Calculations on Zr3Ti5N4 [Imm2] with DFT-PBEsol yield a computed band gap of 0.00 eV.
Calculations on rhombohedral Bi₂ScAlO₆ [R3] with DFT-HSE06 yield a computed band gap of 4.13 eV.